At the r2SCAN-D4//ωB97X-D3(BJ) level, the gas-phase dissociation GaH2(NEt2) → GaH2 + NEt2 (remark: not checked against measurements) shows a ΔE_diss(0 K) of 3.16 eV. At the ωB97M-V//ωB97X-D3(BJ) level, the removal of one hydrogen atom from an isolated IrH(CO)4 molecule to leave Ir(CO)4 (remark: not checked against measurements) shows a ΔE_diss(0 K) of 3.21 eV. According to PBE0-D3(BJ)//ωB97X-D3(BJ), vapor-phase CF3OH splitting into neutral CF3 and OH fragments (parent molecule: trifluoromethanol) (remark: not checked against measurements) has a ΔE_diss(0 K) of 4.71 eV. According to B2GP-PLYP-D3(BJ)//ωB97X-D3(BJ), the gas-phase dissociation Ni(CO)2(NH3) → Ni(CO)(NH3) + CO (remark: not checked against measurements) has a ΔE_diss(0 K) of 1.39 eV.